First-principles data

With PBEsol on r²SCAN+rVV10 geometries, we obtain for an unsupported 6-cation-layer (111) slab cleaved from ferroelectric o-Hf₀.₅Zr₀.₅O₂ (Pca21) (polar axis c, Hf and Zr in alternate planes, with 1 × (OH⁻ added on the positive face and H⁺ added on the negative face), doped with 1 Ti for Hf per 45 Å² cell, dopants in the middle layers) (remark: not checked against measurements; sensitive to the arrangement of H; its sign can depend on which middle layer the dopants took) a ΔE_vac(doped) − ΔE_vac(undoped) with ΔE_vac taken as positive minus negative polar face of -0.06 eV.
With DD-RSH-CAM, we obtain for the N_S defect in ordered ZnSe₀.₂₅S₀.₇₅ [P-43m, no. 215] (ordered alloy) (remark: a charge may not be stable; this method missed its lab check) a maximum stable charge state of 3 e.
With CCSD(T)//ωB97X-D3(BJ), we obtain for the gas-phase protolysis SiBr2(NH2)2 + NH3 → SiBr(NH2)3 + HBr (remark: the same calculation in ωB97M-V missed its lab check on activation energies; the saddle lies below the separated products; a lower saddle may exist; its basis overbinds saddles with such heavy atoms, so the barrier is probably too low) an enthalpic barrier at 298 K from infinitely separated reactants along the singlet reaction path of -2.1 kJ/mol.
Calculations on the band of the antisymmetric Si-C stretch of CH3 bonded to Si (mixed with the rock of CH3 bonded to Si; one mode per cell) at the reacting site after the step O-H* + SiMe3(NMe2) → O-SiMe3* + HNMe2 on bixbyite In₂O₃(111) hydroxylated to 3.4 bridging OH groups per nm² (A_cell = 1.8 nm²) with PBEsol (remark: such values missed their lab check in r2SCAN+rVV10; the product may have lower forms) yield a band position (harmonic approximation) of 663 cm^-1.
Calculations on polar o-ZrO₂ co-doped on the cation sublattice with Y (12.5%) and W (6.25%) (stress-free cell, one SQS of composition Zr₂₆Y₄W₂O₆₄, uniform +P to -P reversal, polar ↔ spacer layers) with HSE06 on r²SCAN+rVV10 geometries (remark: not checked against measurements) yield a ferroelectric switching energy barrier of 15.3 meV per formula unit.
Calculations on an I atom (in H2ISi; bonded to Si, and to Si of the surface) of reacted SiH2I2 (split into H2ISi (on N and Si) and I (on Si)) on clean β-Si₃N₄(0001) surface (θ = 0.67 nm⁻²) with r²SCAN ΔSCF on r²SCAN+rVV10 geometries (remark: its lab check passed, but had no case like this; the surface is metastable, as it has a lower form; other products may be lower) yield an I 3d5/2 core-level binding energy (CLBE, from the surface's pre-adsorption vacuum level, aligned to one measured peak) of 626.57 eV.
With HISS, we obtain for the Re_Ti defect in rutile titanium(IV) oxide (μ_tot(q = +3) = 0 μB, μ_tot(q = +2) = 1 μB) (remark: depends on the cell's size; such values missed their lab check) a lattice relaxation energy in charge state +3, starting from the relaxed structure of charge state +2 of 1.10 eV, a Huang–Rhys factor in charge state +3, starting from the geometry of charge state +2 of 22, an energy of the effective phonon mode at charge +3, 1D configuration coordinate for the +3/+2 transition of 43 meV, a lattice relaxation energy in charge state +2, starting from the relaxed structure of charge state +3 of 1.08 eV, a Huang–Rhys factor in charge state +2, starting from the geometry of charge state +3 of 24 and an energy of the effective phonon mode at charge +2, 1D configuration coordinate for the +3/+2 transition of 38 meV.
With r²SCAN, we obtain for vacancy-assisted calcium migration in MoN (molybdenum mononitride) [Pnma, no. 62] (Mo-site substitution plus Mo vacancy, b < c < a cell convention) (remark: not checked against measurements; the perfect host can distort, which makes this less sure; a structure wasn't relaxed in its final electronic state) a vacancy–solute binding energy, positive for attraction of 0.76 eV.
With r²SCAN ΔSCF on r²SCAN+rVV10 geometries, we obtain for an O atom (in C10H24N3O3W; bonded to H and O; accepting 2 H bonds from O, donating an H bond to O) of the adsorbed product of the step O-W(NtBu)2(NMe2)* + O3 → O-W(NtBu)2(NMeCH2-OOOH)* (earlier: W(NtBu)2(NMe2)2 binds at O-H and loses NMe2 as HNMe2) on α-cristobalite SiO₂ (101) with silanol number αOH = 4.9 nm⁻² (single silanols) (θ = 0.61 nm⁻²) (remark: its lab check passed, but had no case like this; the product may have lower forms; less sure, as electrons probably drifted into a level that the hole pulls down) an O 1s core-level binding energy (CLBE, from the surface's pre-adsorption vacuum level, aligned to one measured peak) of 539.26 eV, an O 1s core-level shift with respect to the substrate line of 1.29 eV and an O 1s final-state shift vs. the substrate line of -0.58 eV.
Calculations on the aqueous Si-N bond scission in Si(SiH₃)₂(NH₂)-NHSiH₃, a silicon-rich nitride cluster, by the HF₂⁻ anion (3 additional explicit water molecules, 1 M etchant, associative mechanism) with r²SCAN-D4/SMD//B3LYP-D4 (remark: this method missed its lab check; probably overstates the barrier, as another protonated group would leave first; ωB97M-V's Si-N barriers are far below those from measured etch rates) yield a largest free energy barrier at 25 °C measured from the reactants or any preceding minimum of 54.5 kJ/mol and a log10 of the per-bond transition state theory rate in s⁻¹ at 25 °C in 1 M etchant of 3.2.
With harmonic transition-state theory on RPBE//rev-vdW-DF2, we obtain for the reaction Si2Cl6* → 2 SiCl3* on Si-terminated CoSi2(111) precovered with 8.1 Cl per nm² (1.12 nm² cell) (remark: the barrier may be too high, as the path starts above the reactants' lowest state; the layer rearranges into a higher form than its reference, and a lower one may exist; only an estimate, as no saddle converged; may be too fast, as any rise to the separated fragments isn't counted; further bonds break past the saddle) a log10 of the probability of reaction per impinging gas molecule at 300 °C, provided the layer does not block it of -81.5.
With r²SCAN+rVV10, we obtain for one He atom in non-crystalline As₂Se₃ (guest at the saddle point, in the migration bottleneck of one glass model, centred 1.68 Å from the nearest atom before gas insertion, tightest contact He to As 2.70 Å) (remark: a learned potential made the glass; a lower path may be missing) a highest harmonic vibrational wavenumber of the guest in the rigid glass of 420 cm^-1 and a 2nd highest harmonic frequency from the guest-only partial Hessian of 210 cm^-1.
Calculations on HfH₂I₂ + BH₃ → HfH₃I + BH₂I (gas-phase ligand exchange) with collision-limit rate theory on ωB97M-V//ωB97X-D3(BJ) (remark: not checked against measurements; no saddle was found, and the real rate may be far lower; one step's saddle wasn't found in DFT; the pair may be trapped as a complex) yield a log10 of an upper bound on the high-pressure-limit rate coefficient in cm³ molecule⁻¹ s⁻¹ at 100 °C of -26.5, a log10 of an upper bound on the high-pressure-limit rate coefficient in cm³ molecule⁻¹ s⁻¹ at 200 °C of -22.7, a log10 of an upper bound on the high-pressure-limit rate coefficient in cm³ molecule⁻¹ s⁻¹ at 300 °C of -20.2 and a log10 of an upper bound on the high-pressure-limit rate coefficient in cm³ molecule⁻¹ s⁻¹ at 400 °C of -18.4.
Calculations on Ta(CH₃)₂(NH₂)Cl₂ adsorbed on the N-terminated (10-11) surface of ε-TaN with rev-vdW-DF2 (remark: a bond is so stretched that an adsorbate may be little more than its pieces; some starts fell apart, so it may be short-lived) yield a Δφ on adsorption at 1.12 nm² per adsorbate of 0.40 eV.
With r²SCAN+rVV10, we obtain for Na/B co-doped zinc-blende ZnO (16.7% Na and 16.7% B, as fractions of cation sites) (cell and ions relaxed to zero stress, single Zn₃₂Na₈B₈O₄₈ SQS cell) (remark: not checked against measurements) an a of 4.474 Å.
With r²SCAN+rVV10, we obtain for an isolated Bi adatom at the A-type step (square microfacet) of Pt(111) (remark: the slab's magnetism may be an artefact) an E_step − E_terrace (adatom at the lower step edge) of -0.761 eV.
With r²SCAN-D4//rev-vdW-DF2, we obtain for solid Bi(C9H18NSe2)3 (C9H18NSe2 has SMILES CCCCN(CCCC)C(=[Se])[Se-]) (P-1 molecular crystal, primitive cell of 4 formula units, disorder represented by an ordered model) (remark: the same calculation in rev-vdW-DF2 missed its lab check on differences between like compounds) an E_sub (no ZPE or thermal corrections) of 243.1 kJ/mol, a sublimation enthalpy at 298 K from the static energy with a −2RT correction of 238.1 kJ/mol and a van der Waals (D4) contribution to the static-lattice sublimation energy of 157.7 kJ/mol.
Calculations on the reaction Cu(hfac)(vtms)* → Cu(hfac)* + vtms* on Al-terminated θ-CuAl2(001) precovered with 21.9 Cu per nm² (1.83 nm² cell, hfac: hexafluoroacetylacetonate, vtms: vinyltrimethylsilane, SiC5H12) with harmonic transition-state theory on r²SCAN+rVV10//rev-vdW-DF2 (remark: the same calculation in rev-vdW-DF2 missed its lab check on clean surfaces' barriers; the surface itself rearranges; counts from the reactant's rearranged layer; the layer is metastable; may be too fast, as any rise to the separated fragments isn't counted) yield a log10 of the reaction probability per incident gas molecule at 300 °C of 0.0.
Calculations on the deprotonation of [Sn(C₃H₂O₄)(H₂O)₂] in water to give [Sn(C₃H₂O₄)(OH)]⁻, H₂O and H⁺ (ligand, in any protonation state: malonate) with ωB97M-V/C-PCM//B3LYP-D4 with no outer waters and a literature proton hydration energy (remark: the same calculation in ωB97M-V/SMD missed its lab check) yield an acid dissociation constant (pKa) at 25 °C of 0.7.
Calculations on the reaction Ru(CH2CHCHCH2)(PhEt)* → Ru(PhEt)* + CH2CHCHCH2* on Ru(0001) precovered with 5.0 O per nm² (1.59 nm² cell, PhEt: ethylbenzene) with harmonic transition-state theory on r²SCAN+rVV10//rev-vdW-DF2 (remark: the same calculation in rev-vdW-DF2 missed its lab check on clean surfaces' barriers; the barrier may be far too high, as the path may not begin at the reactant's lowest pose; DFT didn't follow the whole path; may be too fast, as any rise to the separated fragments isn't counted) yield a log10 of the probability of reaction per impinging gas molecule at 300 °C, provided the layer does not block it of 0.0.
With RPBE//rev-vdW-DF2, we obtain for the reaction Ru(C6H6)(chd)* → Ru(cyclo[CH2CHCHCHCHCH])(C6H6)* + H* on Al-terminated RuAl(100) precovered with 22.3 Ru per nm² (1.61 nm² cell, chd: 1,3-cyclohexadiene) (remark: the surface itself rearranges; an adsorbate's ring lies on the surface, and has nearly left its metal; it may split as it lands; the barrier may be far too high, as the path may not begin at the reactant's lowest pose; the saddle has no imaginary mode on a rigid slab; the program warned about an electronic state; the search may have missed a lower arrangement of the layer; DFT didn't follow the whole path) an ETS − EIS, with the adsorbed reactant as initial state of 1.39 eV.
With r²SCAN with semicore states, we obtain for an O atom (bonded to 1 In, 1 Ga and 1 Zn at 1.85 to 2.09 Å) in amorphous In-Ga-Zn oxide (In:Ga:Zn = 2:1:3) (defect-free, quenched sample 4) (remark: such values missed their lab check; a learned potential made the glass) a ¹⁷O quadrupolar coupling constant C_Q of -5.77 MHz.
Calculations on atomic Rh adsorbed on Al/Rh-terminated RhAl(110) precovered with 11.9 Al per nm² (lateral cell area: 1.01 nm²) with RPBE//rev-vdW-DF2 (remark: the same calculation in rev-vdW-DF2 missed its lab check on clean surfaces) yield an E_f vs. bulk Rh of -2.31 eV and a ΔE_ads relative to the clean surface (positive = weaker adsorption) of -3.07 eV.
With HSE06, we obtain for V_O near the HfO₂/Si(001) interface (1.1 Å into the amorphous HfO2 from interface 1, the upper (001) face of Si against HfO2, total charge 0, reaction: the O vacancy + H2 → 2 H on its cations) (remark: one path at one site in one model; the bonds that change differ from those named; an end point may not be fully relaxed; more than one step, with one saddle converged; not checked against measurements) an ETS − E(site⁰) − E(H₂, gas) of 1.06 eV.